Calculations on the reaction O-H* + O-SiHCl2* → (O)2SiHCl* + HCl (later ligand exchange; following O-H* + SiHCl3 → O-SiHCl2* + HCl; the grafted Si is bonded to one O of the surface) on amorphous InGaZnO4 surface bearing 6.9 OH groups per nm² (surface cell area 1.16 nm²) with r2SCAN+rVV10 (remark: one patch of a glass that a learned potential made; the saddle covers only part of the step) yield a zero-point correction to the activation barrier of 0.02 eV.
Calculations on the gas-phase dissociative ionization e⁻ + SiMe3(OEt) → SiMe2(OEt)⁺ + CH3 + 2 e⁻ with PBE0-D3(BJ)//ωB97X-D3(BJ) (remark: not checked against measurements) yield a thermochemical threshold energy at 0 K of 9.77 eV.
With transition-state theory on HSE06-D3(BJ)//r2SCAN+rVV10, we obtain for the etch step (*Ge)(*GeH)(*Si)Si(OH) + H2O(g) → (*Ge)(*GeH)Si(OH)2 + *SiH (H2O breaking the Si-Si back bond) on Si0.5Ge0.5(100)-2×1 with one H saturating the dangling bond of each dimer atom (reactant geometry at Si: r(Si–O) = 1.66, r(Si–Si) = 2.36, r(Si–Ge) = 2.40 and 2.47 Å, scissile bond 2.36 Å, A_cell = 1.22 nm²) (remark: r2SCAN+rVV10 missed its lab check on barriers; one random arrangement of the alloy) a log10 of the rate of crossing the barrier in s⁻¹ (from the gas at 1 Torr, per free site, 25 °C) of -16.9, a log10 of the rate of crossing the barrier in s⁻¹ (from the gas at 1 Torr, per free site, 250 °C) of -8.8, a log10 of the rate of crossing the barrier in s⁻¹ (from the gas at 1 Torr, per free site, 600 °C) of -4.4, a log10 of the rate constant of crossing the barrier in s⁻¹ (from the adsorbed state, 25 °C) of -14.5, a log10 of the rate constant of crossing the barrier in s⁻¹ (from the adsorbed state, 250 °C) of -3.4 and a log10 of the rate constant of crossing the barrier in s⁻¹ (from the adsorbed state, 600 °C) of 2.6.
Calculations on the reaction cyclo[CH2CH2CH2CH2CH2CH]* → cyclo[CH2CH2CH2CH2CHCH]* + H* on Si-terminated TiSi(210) (axes b < c < a) with rev-vdW-DF2 yield a C-H distance in the transition state (breaking bond) of 1.50 Å, a magnitude of the transition state's imaginary frequency (rigid slab) of 790 cm-1, a net Bader charge on the adsorbate in the transition state of -0.42 e and a zero-point correction to the forward barrier of -0.14 eV.
With HSE06 ΔSCF on r2SCAN geometries, we obtain for a Zn atom (neighbours O at 1.90, 1.94 and 2.08 Å; H at 1.72 Å; nearest metal In at 2.84 Å; 1.72 Å from the defect) at an O vacancy holding two H (charge 0; as two H on metals; the missing O was bonded to 1 In, 1 Ga and 1 Zn; nearest metals Ga at 2.2 Å, Zn at 2.2 Å, In at 2.3 Å, Zn at 3.3 Å and Zn at 3.5 Å) in amorphous indium gallium zinc oxide with an atomic ratio of In:Ga:Zn = 1:3:6 (remark: not checked against measurements; a learned potential made the glass) a core-level Zn 2p binding-energy shift (relative to its element's mean in the defect-free film) of 0.23 eV.
Calculations on interstitial H in a stack of a-SiO2 between Ru(0001) electrodes, O-enriched by 1.1 per nm² (6.2 Å from the outermost electrode plane at interface 1, in a-SiO2, 10.5×10¹³ cm⁻²) with DFT (r2SCAN) (remark: one site in one model; the defect moves or rebonds away from this site; only one void was searched; not checked against measurements) yield a formation energy at the electrode's Fermi level (against H2 molecules) of 0.93 eV.
Calculations on polar orthorhombic (Pca21) HfO2 with Mg on 6.25% of the cation sites and compensating vacancies on 3.12% of the O sites ((111) film at +2% biaxial strain, one quasi-random Hf30Mg2O62 cell, single domain, axis 1 the long one and 3 along the polarization as counted from fluorite) with DFT (r2SCAN) (remark: not checked against measurements) yield an elastic constant C11 of 272 GPa, an elastic constant C22 of 367 GPa, an elastic constant C33 of 381 GPa, an elastic constant C23 of 114 GPa, an elastic constant C13 of 73 GPa and an elastic constant C12 of 96 GPa.
Calculations on an oxygen interstitial defect complexed with an oxygen interstitial defect in beta-Si3N4 (net charge 0, at the N lattice position having 3 Si atoms 1.73 to 1.74 Å away) with DFT (r2SCAN) (remark: such values missed their lab check) yield an initial-state Si 2p binding-energy shift from the perfect crystal (one atom 1.5 Å from the defect's centre) of -0.44 eV, an initial-state N 1s binding-energy shift from the perfect crystal (one atom 1.5 Å from the defect's centre) of 2.07 eV, an initial-state Si 2p binding-energy shift from the perfect crystal (one atom 1.8 Å from the defect's centre) of 0.24 eV, an initial-state Si 2p binding-energy shift from the perfect crystal (one atom 2.2 Å from the defect's centre) of -0.09 eV, an initial-state N 1s binding-energy shift from the perfect crystal (one atom 2.7 Å from the defect's centre, the lower in value of 2 sorts there) of 0.30 eV and an initial-state N 1s binding-energy shift from the perfect crystal (one atom 2.7 Å from the defect's centre, the higher in value of 2 sorts there) of 3.44 eV.
With harmonic transition-state theory on RPBE//rev-vdW-DF2, we obtain for the elementary step hfac* + CH3CH2OH* → H(hfac)* + CH3CH2O* over Cu(111) (Hhfac: hexafluoroacetylacetone (enol), hfac: hexafluoroacetylacetonate) a log10 of the backward rate constant in s⁻¹ (300 °C, per site at unit coverages) of 2.4.
Calculations on the transition state in the aqueous oxidation of the Si-Ge bond of SiH(GeH3)(SiH3)-GeH3 (a cluster model of SiGe) by peracetic acid (3 further explicit waters, etchant at 1 mol/L, one-step oxidation; at this point: Si-O forms, Ge-O forms, Si-Ge breaks, O-O breaks and H transfer) with B3LYP-D4/C-PCM yield a Si-Ge distance (bond to the leaving group) of 2.486 Å, a magnitude of the imaginary frequency of 503 cm-1, a Si-O distance (forming bond) of 1.829 Å and an angle between the forming bond and the bond to the leaving group of 74 degrees.
With r2SCAN+rVV10, we obtain for the reaction Si-N + H2 → Si-H + H-N of one molecule with one Si-N bond in hydrogenated amorphous silicon nitride (SiN:H) with 20% H (modelled as Si44N62H26) (at one 1.78 Å bond picked for a low product, with the attacked Si bonded to 4 N, and the leaving N to 3 Si at angles of 124° and 124° to the bond, before the molecule comes) (remark: the glass is a bond-switching model) a Bader charge of the attacked Si of 3.05 e and a Bader charge of the leaving N of -2.28 e.
With r2SCAN on HSE06 geometries, we obtain for an oxygen vacancy defect complexed with an oxygen vacancy defect in hexagonal La2O3 (charge -3, spin 3/2, on the O site with 4 La at a mean 2.39 Å and the O site with 4 La at a mean 2.39 Å, about C2h symmetry, nucleus: O with 4 La at 2.34 to 2.44 Å, 4.65 Å from the atom with the most spin, mean of 4 alike) (remark: the ground state is unsure; the sign means little, as η is near 1) a quadrupole coupling eQVzz/h of ¹⁷O of -0.52 MHz.